In3GaBr3 (space group Pm-3m) by PBE (remark: doubtful) -> mean density of states in a window of roughly ±0.4 eV centred on E_F 0.304 states/eV per atom
hexagonal Nb2CN (space group P-6m2, hexagonal) by revTPSS -> mean density of states in a window of roughly ±0.4 eV centred on E_F 0.493 states/eV per atom
A15 AuNb3 by PBE -> mean density of states in a window of roughly ±0.4 eV centred on E_F 1.180 states/eV per atom
cubic PbTa3 (space group Pm-3n, cubic) by WC (remark: doubtful) -> mean density of states in a window of roughly ±0.4 eV centred on E_F 0.881 states/eV per atom
cubic TiH2, point defect Pb_{Ti}, 1 in 8 by WC -> mean density of states in a window of roughly ±0.4 eV centred on E_F 0.476 states/eV per atom
Mg4P2Se (space group P4/mmm), Ag substituting for Mg (next to 2 P and 2 Se), 1 in 16 by PBE -> mean density of states in a window of roughly ±0.4 eV centred on E_F 0.413 states/eV per atom
trigonal ordered Hf0.6Zr0.4STe (space group P3m1, trigonal), point defect Sc_{Zr} (site 1 of 2), 25% Sc by PBE+D3(BJ) -> mean density of states in a window of roughly ±0.4 eV centred on E_F 0.271 states/eV per atom
rhombohedral Al3CuHf2 (space group R-3m, rhombohedral), point defect Pb_{Al}, 1 in 12 by r2SCAN -> mean density of states in a window of roughly ±0.4 eV centred on E_F 0.576 states/eV per atom
rhombohedral Hf2CS (space group R-3m, rhombohedral) by r2SCAN+rVV10 (remark: doubtful) -> mean density of states in a window of roughly ±0.4 eV centred on E_F 0.264 states/eV per atom
cubic Rh2CuO4 (space group Fd-3m, cubic) by PBE (remark: doubtful) -> mean density of states in a window of roughly ±0.4 eV centred on E_F 0.638 states/eV per atom, spin polarization around the Fermi energy -29.36 %
orthorhombic NiGe (010) surface, 5.2 Å film by revPBE -> mean density of states in a window of roughly ±0.4 eV centred on E_F 0.574 states/eV per atom
tetragonal WSi2 (space group I4/mmm, tetragonal), point defect Mo_{W}, under -3.6% of biaxial strain in the (001) plane, 1 in 9 by PBEsol -> mean density of states in a window of roughly ±0.4 eV centred on E_F 0.156 states/eV per atom
orthorhombic HfNb3O8 (space group Immm, orthorhombic), point defect N_{O} (site 3 of 5), 1 in 16 by optB88-vdW -> mean density of states in a window of roughly ±0.4 eV centred on E_F 0.226 states/eV per atom
NbMo3Se8 (space group P-6m2), Sb substituting for Nb, 1 in 4 by PBE+D3(BJ) -> mean density of states in a window of roughly ±0.4 eV centred on E_F 0.178 states/eV per atom
Zr2Ta5C7 (space group P-1) by PBEsol -> mean density of states in a window of roughly ±0.4 eV centred on E_F 0.291 states/eV per atom
WGeSi (space group I4mm) by MS2 (remark: doubtful: the average over energy may be far from the value at the Fermi level itself, and can even change the other way) -> mean density of states in a window of roughly ±0.4 eV centred on E_F 0.184 states/eV per atom
tetragonal Ru2LaSi2 (space group I4/mmm, tetragonal) by LAK -> mean density of states in a window of roughly ±0.4 eV centred on E_F 0.442 states/eV per atom
WO2 (space group P21/c) by vdW-DF-cx -> mean density of states in a window of roughly ±0.4 eV centred on E_F 0.211 states/eV per atom
cubic CoP3 (space group Im-3, cubic), point defect Te_{P}, 8.33% Te by SCAN (remark: doubtful) -> mean density of states in a window of roughly ±0.4 eV centred on E_F 0.260 states/eV per atom
C11b MoSi2 by PBEsol -> mean density of states in a window of roughly ±0.4 eV centred on E_F 0.129 states/eV per atom
tetragonal ordered Al0.75In0.25 (space group I4/mmm, tetragonal), point defect Vac_{In}^×, 36-atom cell by PBE -> mean density of states in a window of roughly ±0.4 eV centred on E_F 0.461 states/eV per atom
rhombohedral ordered Sr3Mg0.5Cd0.5IrO6 (space group R32, rhombohedral) by PBE (remark: doubtful) -> mean density of states in a window of roughly ±0.4 eV centred on E_F 0.344 states/eV per atom, spin polarization around the Fermi energy -46.56 %
hexagonal TaWN2 (space group P-6m2, hexagonal), point defect Vac_{N}^×, 36-atom cell by rev-vdW-DF2 -> mean density of states in a window of roughly ±0.4 eV centred on E_F 0.312 states/eV per atom
Zr2Ti2CN3 (space group R-3m) by r2SCAN -> mean density of states in a window of roughly ±0.4 eV centred on E_F 0.326 states/eV per atom
Hf2ZrSe3Te3 (space group P3m1), neutral Zr vacancy, 36-atom cell by LDA -> mean density of states in a window of roughly ±0.4 eV centred on E_F 0.287 states/eV per atom
CsCl-type MnNi by WC -> mean density of states in a window of roughly ±0.4 eV centred on E_F 0.808 states/eV per atom, spin polarization around the Fermi energy -39.40 %, maximum local spin moment 3.366 μ_B
Pt5S2Se8 (space group P-3m1), neutral Pt-on-Se antisite (site 2 of 4), 45-atom cell by LDA -> mean density of states in a window of roughly ±0.4 eV centred on E_F 0.237 states/eV per atom
MoGe2 (space group Pnma), W substituting for Mo, 25% W by LDA -> mean density of states in a window of roughly ±0.4 eV centred on E_F 0.147 states/eV per atom
hexagonal MoTiN2 (space group P6_3/mmc, hexagonal), point defect Vac_{Mo}^×, 32-atom cell by PBEsol -> mean density of states in a window of roughly ±0.4 eV centred on E_F 0.586 states/eV per atom
orthorhombic LiB2C4 (space group Amm2, orthorhombic), point defect Vac_{C}^× (site 1 of 3), 28-atom cell by r2SCAN -> mean density of states in a window of roughly ±0.4 eV centred on E_F 0.076 states/eV per atom
orthorhombic Ir2TiWO8 (space group Immm, orthorhombic), point defect Vac_{O}^× (next to 1 Ir, 1 Ti and 1 W), 24-atom cell by PBE -> mean density of states in a window of roughly ±0.4 eV centred on E_F 0.210 states/eV per atom
cubic ordered In0.25Ga0.75N (space group Pm-3m, cubic) by PBEsol (remark: doubtful) -> mean density of states in a window of roughly ±0.4 eV centred on E_F 0.070 states/eV per atom